First-principles data

With r²SCAN, we obtain for LaCuTe [P6̄m2] (on the lattice of LaPdTe) a product of resistivity and electron mean free path in the ab plane of 69.78 10⁻¹⁶ Ω m² and a ρ × λ parallel to the c axis of 67.19 10⁻¹⁶ Ω m².